{"formula": "monoclinic ordered Mg0.75Zn0.25O", "sg": "C2/m, No. 12", "case": "(001)-plane biaxial strain: +1.5%", "xc": "optB88-vdW", "strain energy [meV per atom]": 4.436, "average in-plane stress (tensile positive) [GPa]": 4.652}
{"formula": "ZnCl2 (zinc chloride)", "case": "2D sheet, +1% in-plane biaxial strain", "xc": "PET-MAD-S 1.6 (machine-learned potential)", "strain energy [meV per atom]": 1.446, "average in-plane stress σ2D (+ tensile, − compressive) [N/m]": 0.619}
{"formula": "GeSSe", "case": "sheet, +1% biaxial strain in its plane", "xc": "MACE-MPA-0 (machine-learned potential)", "strain energy [meV per atom]": 2.062, "average in-plane stress σ2D (+ tensile, − compressive) [N/m]": 0.898}
{"formula": "monoclinic ZrMoSi4", "sg": "P2, No. 3", "case": "(010)-plane biaxial strain: +1.6%", "xc": "MACE-MPA-0 (machine-learned potential)", "strain energy [meV per atom]": 7.656, "average in-plane stress (tensile positive) [GPa]": 4.974}
{"formula": "orthorhombic ordered Sn0.125Si0.375Ge0.5", "sg": "Amm2, No. 38", "case": "+2.4% axial strain along [010] at fixed cross-section", "xc": "MACE-MPA-0 (machine-learned potential)", "strain energy [meV per atom]": 4.509, "σ_uniaxial (tensile > 0) [GPa]": 2.483}
{"formula": "wurtzite InN", "sg": "P63mc", "case": "+3% biaxial strain in the (0001) plane, other dimensions held", "xc": "DFT (LDA)", "remark": "doubtful: it includes the strain energy of another functional's geometry", "strain energy [meV per atom]": 34.03}
{"formula": "NbMoV2O8", "sg": "Pmmm", "case": "+0.8% biaxial strain in the (001) plane", "xc": "SevenNet-l3i5 (machine-learned potential)", "strain energy [meV per atom]": 2.916, "average in-plane stress (tensile positive) [GPa]": 3.992}
{"formula": "tetragonal ordered Mg0.2Hg0.8S", "sg": "I-4, No. 82", "case": "-1.5% [110] uniaxial strain", "xc": "DFT (PBEsol)", "strain energy [meV per atom]": 0.627, "σ_uniaxial (tensile > 0) [GPa]": -0.512}
{"formula": "BaSrBi", "sg": "Imm2", "case": "-3.6% biaxial strain in the (100) plane, other dimensions held", "xc": "AM05", "strain energy [meV per atom]": 27.11, "average in-plane stress (tensile positive) [GPa]": -3.155}
{"formula": "Mn3PtN", "sg": "R-3m", "case": "+3% biaxial strain in the (10-10) plane, other dimensions held", "xc": "DFT (PBEsol)", "remark": "doubtful", "strain energy [meV per atom]": 22.75}
{"formula": "trigonal Al3P2As", "sg": "P3m1, No. 156", "case": "(10-10)-plane biaxial strain: +2.25%", "xc": "DFT (PBEsol)", "strain energy [meV per atom]": 10.26, "average in-plane stress (tensile positive) [GPa]": 3.413}
{"formula": "zinc-blende aluminum phosphide", "sg": "F-43m, No. 216", "case": "+1.5% [110]/[001] shear strain", "xc": "PBE0", "remark": "doubtful: it includes the strain energy of another functional's geometry", "strain energy [meV per atom]": 0.995}
{"formula": "orthorhombic ordered Ge0.5Si0.5O2", "sg": "Cmmm, No. 65", "case": "+2.4% (001) biaxial strain, out-of-plane dimension fixed", "xc": "rigid-ion Morse (force field)", "strain energy [meV per atom]": 17.84, "average in-plane stress (tensile positive) [GPa]": 12.33}
{"formula": "trigonal ordered K0.5Rb0.5AlGeO4", "sg": "P3, No. 143", "case": "(0001)-plane biaxial strain: +2%", "xc": "SevenNet-0 (machine-learned potential)", "strain energy [meV per atom]": 4.252, "average in-plane stress (tensile positive) [GPa]": 2.043}
{"formula": "orthorhombic FeNiB2", "sg": "Pmn21, No. 31", "case": "+6.75% [001]/[010] shear strain", "xc": "DFT (PBE)", "strain energy [meV per atom]": 14.48, "tangential stress [GPa]": 8.592}
{"formula": "tetragonal perovskite barium titanate", "case": "-1% [100] uniaxial strain", "xc": "rigid-ion Morse (force field)", "remark": "doubtful", "strain energy [meV per atom]": 0.546, "σ_uniaxial (tensile > 0) [GPa]": -1.380}
{"formula": "tetragonal zinc fluoride", "case": "+3% [001] uniaxial strain", "xc": "PET-OMat-S (machine-learned potential)", "strain energy [meV per atom]": 3.777, "σ_uniaxial (tensile > 0) [GPa]": 3.189}
{"formula": "monoclinic Y2HfGeO7", "sg": "Cm, No. 8", "case": "-0.8% [010] uniaxial strain", "xc": "DFT (PBE)", "strain energy [meV per atom]": 0.206, "σ_uniaxial (tensile > 0) [GPa]": -0.507}
{"formula": "Nb3Al5", "sg": "Pmmm", "case": "-0.75% biaxial strain in the (001) plane", "xc": "PET-OMat-S (machine-learned potential)", "strain energy [meV per atom]": 1.244, "average in-plane stress (tensile positive) [GPa]": -1.600}
{"formula": "orthorhombic Lu2FeCoC2", "sg": "Pmmm, No. 47", "case": "+2.4% (100) biaxial strain, out-of-plane dimension fixed", "xc": "PET-OMat-S (machine-learned potential)", "strain energy [meV per atom]": 17.02, "average in-plane stress (tensile positive) [GPa]": 7.472}
{"formula": "tetragonal NbAs (niobium arsenide)", "sg": "I41md, No. 109", "case": "+3.6% [001] uniaxial strain", "xc": "TPSS", "strain energy [meV per atom]": 10.39, "σ_uniaxial (tensile > 0) [GPa]": 5.207}
{"formula": "trigonal Cs2TiF6 (cesium hexafluorotitanate)", "sg": "P-3m1, No. 164", "case": "+2.4% [1-100] uniaxial strain", "xc": "DFT (r2SCAN)", "strain energy [meV per atom]": 0.858, "σ_uniaxial (tensile > 0) [GPa]": 0.798}
{"formula": "tetragonal ordered Sr0.5Ca0.5TiO3", "sg": "I-42m, No. 121", "case": "+1% [110] uniaxial strain", "xc": "rigid-ion Morse (force field)", "strain energy [meV per atom]": 0.662, "σ_uniaxial (tensile > 0) [GPa]": 1.783}
{"formula": "hexagonal gallium(II) sulfide", "case": "(0001)-plane biaxial strain: +3%", "xc": "PET-OMAD-S+D3(BJ) (machine-learned potential)", "strain energy [meV per atom]": 15.63, "average in-plane stress (tensile positive) [GPa]": 3.849}
{"formula": "cubic Ge5C3", "sg": "P-43m, No. 215", "case": "+2% axial strain along [001] at fixed cross-section", "xc": "DFT (PBE)", "strain energy [meV per atom]": 3.519, "σ_uniaxial (tensile > 0) [GPa]": 4.279}
{"formula": "orthorhombic ordered Mg0.6Zn0.4S", "sg": "Immm, No. 71", "case": "-1% [010] uniaxial strain", "xc": "PET-OMat-S (machine-learned potential)", "strain energy [meV per atom]": 0.558, "σ_uniaxial (tensile > 0) [GPa]": -1.092}
{"formula": "rhombohedral W6Cr7", "sg": "R-3m, No. 166", "case": "(0001)-plane biaxial strain: +1.5%", "xc": "DFT (PBE)", "strain energy [meV per atom]": 9.478, "average in-plane stress (tensile positive) [GPa]": 7.342}
{"formula": "trigonal CsScMo2O8 (cesium scandium molybdate)", "sg": "P-3m1, No. 164", "case": "-1% [1-100] uniaxial strain", "xc": "DFT (PBE)", "strain energy [meV per atom]": 0.373, "σ_uniaxial (tensile > 0) [GPa]": -0.607}
{"formula": "tetragonal NdMn2Si2", "sg": "I4/mmm, No. 139", "case": "+2.25% [110] uniaxial strain", "xc": "MACE-MPA-0 (machine-learned potential)", "strain energy [meV per atom]": 4.177, "σ_uniaxial (tensile > 0) [GPa]": 3.501}
{"formula": "SnMoSe4", "case": "2D sheet, uniaxially strained in-plane by +2.4%, normal to a shortest lattice vector", "xc": "DFT (PBE)", "remark": "doubtful", "strain energy [meV per atom]": 3.016}
{"formula": "monoclinic CdMnSe2", "sg": "Pm, No. 6", "case": "(100)-plane biaxial strain: +3%", "xc": "PET-OMat-S (machine-learned potential)", "strain energy [meV per atom]": 11.58, "average in-plane stress (tensile positive) [GPa]": 2.218}
{"formula": "rhombohedral ordered Mg0.5Zn0.5O", "sg": "R-3m, No. 166", "case": "+2% [0001] uniaxial strain", "xc": "DFT (r2SCAN)", "strain energy [meV per atom]": 3.530, "σ_uniaxial (tensile > 0) [GPa]": 6.020}